DFT (PBEsol) gives ilmenite TiFeO3 (under uniaxial strain of -1% in the [0001] direction) a mean transverse strain of 0.274 %.
DFT (PBE) gives RbCa4AsO3 (No. 187) (under uniaxial strain of +1.6% in the [0001] direction) a mean transverse strain of -0.147 %.
r2SCAN meta-GGA gives ordered Sn0.25Ge0.75 (No. 160) (under uniaxial strain of -1% in the [11-20] direction) a mean transverse strain of 0.217 %.
DFT (PBE) gives Nb3W2Mo (No. 156) (under uniaxial strain of -0.8% in the [11-20] direction) a mean transverse strain of 0.286 %.
DFT (PBEsol) predicts that CrMoN2 (No. 164) (under uniaxial strain of +1.5% in the [1-100] direction) has a mean transverse strain of -0.342 %.
DFT (PBE) gives In3B3P5As (P3m1) (+1% uniaxial strain along [0001]) a mean transverse strain of -0.243 %.
DFT (PBE) predicts that Y3Al2 (No. 136) (under uniaxial strain of +1.2% in the [001] direction) has a mean transverse strain of -0.329 %.
DFT (PBEsol) predicts that ordered Na0.75Li0.25S (No. 187) (under uniaxial strain of -2% in the [0001] direction) has a mean transverse strain of 0.323 %.
DFT (PBEsol) predicts that ordered HgS0.5Te0.5 (No. 156) (under uniaxial strain of +2% in the [0001] direction) has a mean transverse strain of -0.649 %.
DFT (PBEsol) predicts that yttrium monoaluminate (No. 167) (under uniaxial strain of +1.5% in the [0001] direction) has a mean transverse strain of -0.254 %.
DFT (PBE) gives CoAuCu2Sn4 (P3m1) (-3% uniaxial strain along [11-20]) a mean transverse strain of 1.098 %.
DFT (PBE) predicts that Pb6SnSe7 (No. 139) (under uniaxial strain of -2% in the [001] direction) has a mean transverse strain of 0.190 %.